Simulation summary

With RPBE on r2SCAN+rVV10 geometries, we obtain for a single Pd atom on free-standing graphene with an O-doped divacancy (4 rim C atoms replaced by O) (remark: not checked against measurements) a cross-layer diffusion barrier starting at the landing site of 2.09 eV.
Calculations on an added Al atom in a-ZnSnO₃ (EF − E_VBM = Eg/2) with HSE06 on r2SCAN geometries (remark: not checked against measurements; a learned potential made the glass) yield an energetically favored charge state of 3 e.
With scalar-relativistic PBE0, we obtain for an isolated neutral Ca–Ni atom pair (lowest-lying state found, measured from the free-atom dissociation limit) (remark: not checked against measurements) an interaction potential at an internuclear distance of 1.1 Å of 37.42 eV, an interaction potential at an internuclear distance of 1.2 Å of 22.07 eV, an interaction potential at an internuclear distance of 1.3 Å of 12.57 eV, an interaction potential at an internuclear distance of 1.4 Å of 6.844 eV, an interaction potential at an internuclear distance of 1.5 Å of 3.472 eV and an interaction potential at an internuclear distance of 1.6 Å of 1.524 eV.
With r2SCAN on r2SCAN+rVV10 geometries, we obtain for a surface W atom (bonded to 10 W, and to O of the adsorbate; 0.1 Å above the adsorbate-free surface's top heavy atom; one of 2 alike) beside intact adsorbed hexafluoroacetylacetone (enol) on uncovered (110) face of tungsten (adsorbed at an areal density of 0.88/nm²) an atoms-in-molecules (AIM) charge on W in the ground state of 0.27 e, a final-state partial charge on W from Bader analysis, including the charge of the core hole of -0.30 e and a range of initial-state W 4f7/2 core-level shifts among like atoms (max − min) of 0.11 eV.
Calculations on the reaction Si-N + H2 → Si-H + H-N of one molecule with one Si-N bond in a-Si₂N₂O (one bond chosen for a low-lying TS, d(Si–N) = 1.77 Å, ∠Si–N–Si = 120° and 132° from this bond, 4 N on the attacked Si, 3 Si on the leaving N) with rev-vdW-DF2 on r2SCAN+rVV10 geometries (remark: barely checked against measurements; a learned potential made the glass; other bonds change too; probably about 0.2 eV too low, to judge by coupled cluster on molecules; the highest of 2 saddles) yield a saddle-point energy (isolated molecule + pristine glass taken as zero) of 1.23 eV and a barrier height from the molecule's lowest-energy configuration adjacent to the bond of 0.66 eV.
With r2SCAN + T-matrix and Boltzmann transport, we obtain for antimony replacing zinc (Sb_{Zn}) in zincite (zinc(II) oxide) (charge state +1, free-carrier scattering neglected, defect concentration 1 × 10²⁰ cm⁻³, directionally averaged) (remark: this method missed its lab check on dopants that give free carriers; the defect's scattering is probably a little low) a lattice thermal conductivity at 300 K with a boundary scattering length of 20 nm of 8.56 W m-1 K-1, a lattice thermal conductivity at 300 K with a boundary scattering length of 100 nm of 13.6 W m-1 K-1 and a lattice thermal conductivity at 300 K with a boundary scattering length of 1000 nm of 17.8 W m-1 K-1.
Calculations on the etch step *Al + *OH + HCl(g) + H2O(g) → *Al-Cl + H2O(g) + H2O(g) (HCl turning OH into H2O, with H2O as the proton's relay) on hydroxylated α-Al₂O₃(0001) surface (15.3 bridging OH/nm²) (1.37 nm² supercell) with r2SCAN+rVV10 (remark: not checked against measurements) yield a reaction energy from the separated reactants to the separated products of 0.36 eV, an energy of reaction from the isolated reactants to the adsorbed products, without desorption of -0.78 eV and a combined desorption energy of the two gas-phase products of 1.13 eV.
With RPBE//r2SCAN+rVV10, we obtain for the etch step (*Si)3SiF + NH3(g) → (*Si)3Si(NH2) + HF(g) (NH3 replacing F) on Si(111), with one F on each top Si atom (1.15 nm² cell) (remark: not checked against measurements) a binding energy of the reactant to the surface (negative if bound) of 0.24 eV, a reaction energy from separated reactants to separated products of 0.62 eV, a ΔE_rxn from isolated reactants to adsorbed products (before desorption) of 0.74 eV and a desorption energy E_des of the volatile product of -0.12 eV.
Calculations on the splitting of SiF₃-OAs(OH)₂ (model cluster for arsenic-doped oxide) at its Si–O bond with HF as the etchant in aqueous medium (microsolvated by 3 extra waters, 1 mol/L etchant, associative route) with LC-ωPBE-D3(BJ)/SMD//B3LYP-D4 (remark: this method missed its lab check) yield a ΔG of the reactant complex vs. separated reactants (25 °C) of 20.7 kJ mol⁻¹, a first transition-state free energy with respect to infinitely separated reactants (silicon–fluorine bond formation and hydrogen transfer, 25 °C) of 45.4 kJ mol⁻¹, a G_rel of the 1st intermediate (adduct, T = 25 °C, referenced to separated reactants) of -6.4 kJ mol⁻¹, a Gibbs energy at 25 °C of the second transition state, where the silicon–oxygen bond forms, referenced to infinitely separated reactants of 27.3 kJ mol⁻¹, a ΔG(separated reactants → adduct Int2) at 25 °C of 9.9 kJ mol⁻¹ and a Gibbs energy ΔG at 25 °C of the third intermediate (an adduct) referenced to infinitely separated reactants of -5.9 kJ mol⁻¹.
Calculations on a free-standing (010) film of 8 cation layers cut from polar orthorhombic (Pca21) ZrO2 (polar axis c, bare) with r2SCAN+rVV10 (remark: not checked against measurements; the k-mesh can miss a band edge) yield a mean electron affinity χ of the two faces, referenced to the bulk conduction band minimum of 3.22 eV.
Calculations on the hydrogen-transfer step HCOOH* + Me-amd* → HCOO* + HMe-amd* over Ru(101̄5) (HMe-amd: N,N'-dimethylacetamidine, Me-amd: N,N'-dimethylacetamidinate) with r2SCAN+rVV10//rev-vdW-DF2 (remark: the same calculation in rev-vdW-DF2 missed its lab check) yield an activation energy Ea (reference: reactants adsorbed separately) of 0.83 eV.
With r2SCAN+rVV10//rev-vdW-DF2, we obtain for the elementary step Si₃H₈* → SiH₃SiH₂SiH₂* + H* at the Ni/Si-terminated (111) surface of NiSi (remark: the same calculation in rev-vdW-DF2 missed its lab check; the top lies below the separated reactants or products) a barrier height from the adsorbed reactant to the transition state of -0.21 eV and an ETS − E(gas-phase reactant) of -0.84 eV.
Calculations on the reaction Si-O + H2O → Si-OH + H-O of one molecule with one Si-O bond in a-CaMgSi₂O₆ (attack on the Si of an SiO5 unit at one 1.7 Å bond chosen for a low saddle point, leaving O shared by 2 Si with a bridging angle of 126°) with r2SCAN+rVV10 (remark: a learned potential made the glass; other bonds change too) yield a zero-point vibrational energy correction for the pre-reactive complex with respect to the separated molecule and glass of 0.13 eV, a ΔE_ZPE at the TS (vs. free gas + empty glass) of 0.04 eV and a reaction-energy zero-point correction ΔZPE (free gas and pristine glass as reference) of 0.13 eV.
Calculations on Rh(Me-amd)(CO) adsorbed on Al/Rh-terminated RhAl(110) (Me-amd: N,N'-dimethylacetamidinate) with RPBE//rev-vdW-DF2 (remark: the same calculation in rev-vdW-DF2 missed its lab check) yield a formation energy relative to Rh(s), CH₄(g), NH₃(g), H₂O(g) and H₂(g) of 6.92 eV.
Calculations on the NCCN/Rh(211) adsorption system with rev-vdW-DF2 yield a nearest surface Rh distance from adsorbate N of 1.97 Å, a nearest surface Rh distance from adsorbate C of 2.03 Å, a longest intra-adsorbate N-C bond length of 1.34 Å and a length of the C–C bond in the adsorbed state of 1.43 Å.
With HISS, we obtain for an interstitial N2 molecule in amorphous InGaZnO4 of low density (4.75 g/cm³) (at a site beside a void where it rests at charge 0 as an N2 molecule, with N bonded to no metal, and N bonded to Zn at 2.30 Å, Fermi level at the conduction band minimum, against N2 gas) (remark: a learned potential made the glass; not checked against measurements; without dispersion; one site in one model) an E_form, charge state 0 of -0.17 eV.
Calculations on solid In(C5H10NOS)(Et)2 (C5H10NOS has SMILES CCN(CC)C(=O)[S-]) (molecules joined by long bonds, space group P21/c, 4 formula units per primitive cell) with r2SCAN+rVV10//rev-vdW-DF2 (remark: the same calculation in rev-vdW-DF2 missed its lab check on differences between like compounds; melting and decomposition are ignored) yield a log10 of the 25 °C saturation vapor pressure in Pa of -4.6, a log10 of the 50 °C saturation vapor pressure in Pa of -2.7, a log10 of the 100 °C saturation vapor pressure in Pa of 0.2, a log10 of the 150 °C saturation vapor pressure in Pa of 2.4 and a temperature at which the vapour pressure of the solid reaches 1 Torr of 417 K.
With r2SCAN+rVV10, we obtain for polar orthorhombic (Pca2_1) Hf₀.₅Zr₀.₅O₂, Y on 12.5% of cation sites, Ge on 6.25% of cation sites, compensating O vacancies on 3.12% of O sites (0 GPa, Hf₁₃Zr₁₃Y₄Ge₂O₆₂ quasirandom supercell, single configuration) a mean net Bader charge of Y of 2.26 e, a mean net Bader charge of Hf of 2.72 e, a mean net Bader charge of Zr of 2.68 e, a mean net Bader charge of Ge of 2.48 e and a mean net Bader charge of O of -1.36 e.
Calculations on the CsCl-type RuAl Σ3 (112)[11̄0] symmetric tilt boundary with P replacing Al (1.15 at/nm² of solute) with PBEsol + Landauer transport (remark: the same calculation in r2SCAN missed its lab check on pure metals' clean boundaries; the solute hardly binds there; the solute's site lies off the boundary plane; may not be converged) yield a ΔRA relative to the clean boundary of 0.001 fΩ m², an areal resistance of 0.623 fΩ m², a ⟨R⟩, average electron reflection probability of 46.0 % and an area-normalised Landauer conductance, G/A of 0.7376 ×10¹⁵ S/m².
With RPBE, we obtain for a Ge dangling bond (backed by two O and one Ge) near the interface of GeO2 on Ge(001) (model 2) (1.1 Å into the amorphous GeO2 from interface 1, total charge 0, reaction: Ge• + HF → Ge-F + H) (remark: one path at one site in one model; a route with other bond changes is lower; an end point may not be fully relaxed; more than one step, with one saddle converged; not checked against measurements) a reverse activation energy of 0.48 eV.
With HSE06 on r2SCAN geometries, we obtain for a Zn atom (bonded to 5 O at 1.95 to 2.29 Å) in amorphous indium gallium zinc oxide with an atomic ratio of In:Ga:Zn = 5:1:6 (pristine structure from quench run 3) (remark: such values missed their lab check; a learned potential made the glass) a ⁶⁷Zn C_Q of 21.1 MHz.
With r2SCAN + Landauer transport, we obtain for the Si-terminated fluorite NiSi2(111) / 8 F atoms per nm² / Si-terminated fluorite NiSi2(111) junction (listed from the bottom up, close-packed rows parallel, the two leads twinned) (remark: this method missed its lab check on sharp joins of pure metals; an idealized interface; a lower structure may exist) an areal resistance of 12.7 fΩ m², a ⟨R⟩, average electron reflection probability of 87.9 % and an area-normalised Landauer conductance, G/A of 0.06931 ×10¹⁵ S/m².
Calculations on lithium replacing indium (Li_{In}) in ZB indium(III) arsenide (defect charge -2, carrier-phonon scattering not included) with r2SCAN + T-matrix and Boltzmann transport (remark: this method missed its lab check on dopants that give free carriers; the defect's scattering is probably a little low; the change in the bonds probably reaches beyond the atoms calculated; the host's gap nearly or wholly closes in this functional) yield a defect density threshold for 10% suppression of κph at T = 300 K of 7.7e+18 per cm³ and a defect density threshold for 50% suppression of κph at T = 300 K of 1.1e+20 per cm³.
Calculations on a Ga atom (bonded to 4 O; 3.07 Å from the defect) at interstitial H (charge -1; as H on metal; nearest metals Ga at 1.5 Å, Ga at 3.0 Å, In at 3.0 Å, Ga at 3.1 Å and Ga at 3.2 Å) in amorphous ternary oxide containing indium and gallium in a mole ratio of 3 to 1 with HSE06 on r2SCAN geometries (remark: such values missed their lab check; a learned potential made the glass; usually not the lowest form at this charge) yield a ⁷¹Ga C_Q of 25.2 MHz.
Calculations on monoclinic (P21/c) ZrO2 with Gd on 6.25% of the cation sites, Si on 3.12% of the cation sites and compensating vacancies on 1.56% of the O sites (stress-free, one quasi-random Zr29Gd2SiO63 cell) with HSE06 on r2SCAN+rVV10 geometries (remark: not checked against measurements; 4f levels left out) yield a calculated band gap (counting any defect levels) of 5.28 eV.
With r2SCAN+rVV10, we obtain for the reaction O-H* + Zr(NMe2)4 → O-Zr(NMe2)3* + HNMe2 (Zr(NMe2)4 = tetrakis(dimethylamido)zirconium) at a full inhibitor layer of acetic acid (bound by AcOH + OH* → C2H3O2* + H2O; 3.4 per nm²), less one molecule per cell, on amorphous SiO₂ with 4.1 OH per 100 Å² of surface (surface cell area 1.45 nm²) (remark: not checked against measurements; one patch of a glass that a learned potential made; the slab has a lower form) a ΔE, separated reactants → adsorbed products of -2.42 eV and a reaction energy from the separated reactants to the separated products of -1.46 eV.
With B2GP-PLYP-D3(BJ)//ωB97X-D3(BJ), we obtain for the electron-induced heterolytic cleavage HfCl(OH)₂ → Hf(OH)₂⁺ + Cl⁻ in the gas phase (remark: not checked against measurements) a thermochemical onset at 0 K of 8.16 eV.
Calculations on an isolated neutral Hf–Bi atom pair (lowest-lying state found, measured from the free-atom dissociation limit) with scalar-relativistic Hartree-Fock (remark: not checked against measurements; lacks spin-orbit coupling, which matters here) yield an interaction potential at an internuclear distance of 1.2 Å of 152.7 eV, an interaction potential at an internuclear distance of 1.3 Å of 103.1 eV, an interaction potential at an internuclear distance of 1.4 Å of 70.38 eV, an interaction potential at an internuclear distance of 1.5 Å of 48.57 eV, an interaction potential at an internuclear distance of 1.6 Å of 33.66 eV and an interaction potential at an internuclear distance of 1.8 Å of 15.99 eV.
Calculations on ruthenium replacing germanium (Ru_{Ge}) in rutile germanium oxide [P4₂/mnm, No. 136] (most favourable atomic arrangement for each defect charge) with DFT-HSE06 (remark: the supercell may bias an open shell's anisotropy; not checked against measurements) yield a slope of the defect formation energy versus biaxial strain in the (001) plane (tensile positive) for charge state 0 of -26 meV/% and a strain derivative of the defect formation energy under uniaxial tension along [100], charge state 0 of -7 meV/%.
With r2SCAN+rVV10 with HSE06 band edges, we obtain for copper replacing germanium (Cu_{Ge}) in α-germanium monotelluride (optimal growth conditions for doping, Cu at -0.2 eV and Ge at 0 eV on a chemical-potential scale where the pure elements are 0) (remark: not checked against measurements) a defect formation energy of the -1 charge state for EF at the valence band edge of 0.47 eV, a defect formation energy of the -3 charge state for EF at the valence band edge of 2.53 eV and a defect formation energy at mid-gap of 0.11 eV.
With DFT-r2SCAN, we obtain for indium and niobium co-doped HfO₂, monoclinic P21/c polymorph, 12.5% and 12.5% of cation sites respectively (0 GPa, Hf₂₄In₄Nb₄O₆₄ quasirandom supercell, single configuration) a mean static dielectric constant at fixed strain of 19.4, a lowest principal static dielectric constant at constant strain of 15.6, an intermediate principal static dielectric constant at constant strain of 20.5 and a maximum principal value of the clamped static dielectric tensor (constant strain) of 22.1.
Calculations on the reaction O-H* + HfCp2Cl2 → O-Hf(C5H5)2Cl* + HCl (HfCp2Cl2 = dichlorobis(cyclopentadienyl)hafnium) on amorphous WO₃ with 4.1 OH/nm² (model of the native oxide on W) (lateral cell area 1.46 nm², under 10 Pa of gas) with transition-state theory on rev-vdW-DF2//r2SCAN+rVV10 (remark: not checked against measurements; a structure isn't fully relaxed; one patch of a glass that a learned potential made) yield an Ea for desorption of the gaseous product (Arrhenius, 250 °C) of 0.46 eV and a log10(k_des/s⁻¹) of the gaseous product at 250 °C of 10.9.